Compound  Space group  System  Theory  Remark  Result
4H-SiC(0001), with one H on each top Si atom  -  surface Si atom (bonded to 3 C, and to Hf of the adsorbate; 0.1 Å above the adsorbate-free surface's top heavy atom) beside the adsorbed product of the step Si-H* + HfCl4 → Si-HfCl3* + HCl, coverage 1.02 per nm²  HSE06 ΔSCF on r2SCAN+rVV10 geometries  its lab check passed, but had no case like this; the product may have lower forms  core-level Si 2p3/2 binding energy (from the vacuum level of the adsorbate-free surface, calibrated to one measured line) 104.93 eV; core-level Si 2p3/2 binding-energy shift (relative to the substrate's own line) -0.71 eV
reaction between adsorbed cyclopentadienyl and an adsorbed oxygen atom on ruthenium (10-11) giving cyclo[CCHCHCHCH] and OH (both adsorbed)  -  -  optB88-vdW//rev-vdW-DF2  the same calculation in rev-vdW-DF2 missed its lab check  activation barrier from the separately adsorbed reactants 1.45 eV
lutetium-doped AlN, rocksalt phase, doping level 33.3% of cation sites  -  zero stress, one Al32Lu16N48 special quasirandom structure (SQS)  r2SCAN+rVV10  -  volume per cation site 20.33 Å³
polar o-HfO2 with 3.12% of the cations replaced by Pb and 1.56% of the O sites left vacant as compensation  -  zero external stress, single Hf31PbO63 SQS cell, concerted ferroelectric switching via tetragonal geometry  HSE06 on r2SCAN+rVV10 geometries  the tetragonal structure is no minimum here, so the path may pass by others  theoretical band gap (at the transition state) 4.19 eV
interstitial H at the interface between SiO2 and Si0.5Ge0.5(001) strained to the Si lattice  -  2.1 Å inside the Si0.5Ge0.5 from interface no. 1, bonded to 2 Si for the +1 charge state, to 1 Si for the -1 charge state  HSE06  one site in one model; shallow levels aren't counted; its depth differs with its charge  stable charge with the Fermi level at the VBM of Si0.5Ge0.5 1 e; stable charge with the Fermi level at the CBM of Si0.5Ge0.5 -1 e
RhCl(CO)2 on H-precovered Rh(111) (6.0 H/nm²)  -  1.01 nm² surface supercell  r2SCAN+rVV10//rev-vdW-DF2  the same calculation in rev-vdW-DF2 missed its lab check on clean surfaces; the slab's lower magnetic state isn't used  adsorption energy (negative if bound) -3.90 eV; change in adsorption energy from the clean surface (positive if weaker) 0.24 eV
α-cristobalite SiO2(101) with a surface NH2 density of 4.9 nm⁻²  -  band of the Si-N stretch of NH2 bonded to Hf and Si (mixed with the motion of the slab's own bonds; 2 modes per cell) at the reacting site after the step N-H* + HfCl4 → N-HfCl3* + HCl, 1.6 nm² supercell  PBEsol  such values missed their lab check in r2SCAN+rVV10; one of several forms of this termination; the product may have lower forms  harmonic wavenumber (intensity-weighted mean) 814 cm-1
free-standing rock-salt (Fm-3m) MgO(100) slab with 8 cation layers  -  2×2 cell, with 1 × (3 O replaced by 2 N) on each face per 35 Å² cell  r2SCAN+rVV10  not checked against measurements  spacing between cation layers 1 and 2 (counted from the surface, mean of both faces) 2.175 Å; spacing between cation layers 2 and 3 (counted from the surface, mean of both faces) 2.104 Å; spacing between cation layers 3 and 4 (counted from the surface, mean of both faces) 2.097 Å; spacing between cation layers 4 and 5 (counted from the surface, mean of both faces) 2.093 Å
vitreous Si2N2O  -  reaction Si-O + H2 → Si-H + H-O of one molecule with one Si-O bond, lowest value found among bonds of this type  r2SCAN on r2SCAN+rVV10 geometries  the same calculation in r2SCAN+rVV10 missed its lab check on reaction energies; a learned potential made the glass  reaction energy (from the free gas and the empty glass, negative if favourable) 0.04 eV
vapor-phase conversion of SiH2I2 and SiH3N(CH3)2 into SiHI2N(CH3)2 and SiH4 by exchange of ligands  -  -  PBE0-D3(BJ)//ωB97X-D3(BJ)  not checked against measurements; part of the path wasn't followed, so the barrier may be higher  activation enthalpy at 298 K (from separated reactants, singlet path) 57.6 kJ/mol
orthorhombic (Pca2_1) ZrO2(001) ferroelectric capacitor with N-terminated MoN(0001) electrodes at zero bias  -  t_FE = 8 cation layers, MoN (NiAs type) strained to the FE, abrupt interfaces, single domain, P referenced to Fm-3m fluorite  LDA on r2SCAN+rVV10 geometries  the same calculation in r2SCAN+rVV10 missed its lab check; the electrode is strained by up to 7.6%; an electrode reconstructed; includes any change in the interface's bonding  change in the electron barrier on polarization switching (pointing away from the electrode minus toward it) -1.35 eV
unimolecular decomposition of the isolated W(CO)(N2) cation to W(N2) + CO⁺  -  -  ωB97M-V//ωB97X-D3(BJ)  not checked against measurements; includes a large, rough spin-orbit shift; a ground state's spin is unsure  dissociation energy at 0 K 8.82 eV
threefold-coordinated Si atom (O_3≡Si•) near the interface of SiO2 on Si(001) (model 3)  -  3.6 angstroms inside the SiO2 (amorphous) from interface 2  HISS  one site in one model; shallow levels aren't counted  stable charge with the Fermi level at the VBM of Si 1 e; stable charge with the Fermi level at the CBM of Si 0.00 e
Cu3Au-type HfRh3  -  crystal structure from r2SCAN  r2SCAN+SOC + Boltzmann transport with a constant relaxation time  the same calculation in r2SCAN missed its lab check on Hall coefficients for a constant mean free path  ordinary weak-field Hall coefficient at 295 K (negative if electron-like) 1.95 ×10⁻¹⁰ m³/C
zinc-blende GaAs  F-43m  interstitial H, charge 0, spin 1/2, about C3v symmetry, nucleus: Ga with 4 As at 2.43 to 2.46 Å, 6.8 Å from the atom with the most spin, mean of 3 alike  DD-PBE0 on HSE06 geometries  this charge is never the stable one  net spin on the atom (in its Voronoi cell) 0.013 electrons
clean (111) surface of copper  -  one impact of a neutral 25 eV Cl atom, θ = 0° from the surface normal, impact parameters b_1 = 0.71 Å and b_2 = 1.90 Å (both top-layer Cu), T_slab = 0 K, depth = 0 at the topmost host atom, negative above  r2SCAN molecular dynamics  one trajectory, not a mean  depth of the projectile (at 37 fs) -0.93 Å; depth of the projectile (at 48.5 fs) -1.40 Å; depth of the projectile (at 70.6 fs) -2.36 Å; depth of the projectile (at 94.6 fs) -3.20 Å; depth of the projectile (at 107.4 fs) -3.55 Å; depth of the projectile (at 134.7 fs) -4.16 Å
amorphous InGaZnO4 (cooled at 270 K/ps)  -  O atom (bonded to 1 In and 2 Ga; 2.78 Å from the defect) at an O vacancy (charge +2; the missing O was bonded to 1 Ga and 2 Zn; nearest metals Zn at 2.2 Å, Zn at 2.4 Å, Ga at 2.5 Å, Ga at 2.7 Å and Ga at 2.7 Å)  r2SCAN  such values missed their lab check; a learned potential made the glass; includes a lasting rearrangement of the glass  quadrupole coupling C_Q of ¹⁷O -2.61 MHz; field-gradient asymmetry η 0.78
a-Ga-Zn-O (cation ratio Ga:Zn = 1:1)  -  Zn atom (neighbours O at 1.93, 1.97 and 2.03 Å; nearest metal Ga at 2.77 Å; 1.91 Å from the defect) at an O vacancy (charge +1; the missing O was bonded to 2 Ga and 2 Zn; nearest metals Ga at 1.9 Å, Zn at 1.9 Å, Zn at 2.5 Å, Zn at 3.0 Å and Ga at 3.1 Å)  r2SCAN  a learned potential made the glass; this form is never the stable one in HSE06  net s spin on the atom (in its PAW sphere) 0.029 electrons; net p spin on the atom (in its PAW sphere) 0.026 electrons; net d spin on the atom (in its PAW sphere) 0.007 electrons
gas-phase reaction GeF4(NH2Me) → GeF4 + MeNH2  -  -  a collision-limit estimate on r2SCAN-D4//PBE0-D3(BJ)  not checked against measurements  log10 of an upper bound on the high-pressure rate constant in s⁻¹ (200 °C) 7.6; log10 of an upper bound on the high-pressure rate constant in s⁻¹ (300 °C) 9.3; log10 of an upper bound on the high-pressure rate constant in s⁻¹ (400 °C) 10.6
atomic S adsorbed on bare W(110)  -  coverage 0.88 per nm²  vdW-DF2  the same calculation in r2SCAN+rVV10 missed its lab check  adsorption energy (negative if bound) -5.41 eV
NaZn4Sb3  No. 194  crystal structure from r2SCAN  HSE06  its Fermi surface is small, so slight doping could change this greatly; it has a gap, or nearly one, in some functional, so may be no metal  mean Fermi velocity 4.63 ×10⁵ m/s
CsCl-type LaIn  No. 221  crystal structure from r2SCAN  r2SCAN+SOC  the lattice has imaginary phonons at 295 K in one or more functionals  product ρλ of resistivity and mean free path (constant mean free path) 32.5 ×10⁻¹⁶ Ω m²
free-standing 2H-WSe2 monolayer with Os at the W site  -  -  HSE06  such sites, shapes and spins missed their lab check  net spin moment (charge 0) 0.0 μB; distance from the Os atom to its nearest neighbour, Se (charge 0) 2.43 Å; Bader charge of the Os atom (charge 0) 0.25 e; net spin moment (charge -1) 1 μB; distance from the Os atom to its nearest neighbour, Se (charge -1) 2.43 Å; Bader charge of the Os atom (charge -1) 0.27 e
diamond-cubic Ge  Fd-3m  Li on Ge's site, charge -1, 2 unpaired electrons, no free-carrier scattering, 1e20 defects/cm³  HSE06 (partly with r2SCAN force constants) + T-matrix and Boltzmann transport  the same calculation in r2SCAN missed its lab check on dopants that give free carriers; leaves out scattering by the defect's spin or reorientation; rough, as its electronic state depends on the k-points; rough, as an atom is too loosely held to be harmonic  mean phonon-defect scattering rate from the force-constant change alone (0.5 THz) 0.35 ns⁻¹; mean phonon-defect scattering rate from the force-constant change alone (1 THz) 220 ns⁻¹; mean phonon-defect scattering rate from the force-constant change alone (1.5 THz) 79 ns⁻¹; mean phonon-defect scattering rate from the force-constant change alone (2 THz) 110 ns⁻¹; mean phonon-defect scattering rate from the force-constant change alone (3 THz) 87 ns⁻¹; mean phonon-defect scattering rate from the force-constant change alone (4 THz) 180 ns⁻¹